With r2SCAN+rVV10, we obtain for a surface Co atom (bonded to 9 Co, and to Si of the adsorbate; 0.1 Å below the adsorbate-free surface's top heavy atom) beside reacted Si(nPr)Cl3 (split into C3H7ClSi (on Co) and 2 × Cl (on Co)) on uncovered (0001) face of cobalt (coverage 1.19 per nm²) (remark: other products may be lower) a min. Co-Co bond distance of 2.35 Å, a Co-Co bond length (max) of 2.53 Å and a surface–adsorbate Co–Si bond length of 2.15 Å.